RbLaSn2O6 in #121 / RPBE (remark: doubtful: it includes the strain energy of another functional's geometry) / heat of formation: -1.8 eV/atom
Al2TaNbO8 in #8, -4.5% uniaxial strain along [010], other dimensions held / DFT-PBEsol / ⟨dNN⟩: 1.833 Å / minimum first-shell coordination distance d_min of Ta: 1.808 Å / distance from tantalum to the furthest atom in its first coordination sphere: 2.257 Å